Computed values

Ti2InC (space group R3m)
functional: r2SCAN
volumetric mass density: 6.146 g/cm3
mean nearest-neighbour (NN) spacing: 2.346 Å
cell parameter a: 3.126 Å
cell length c: 21.32 Å
average of the 13 shortest interatomic distances from the In site: 3.119 Å
observed: Ti2InC (P63/mmc): density = 6.19 g/cm³ (X-ray diffraction)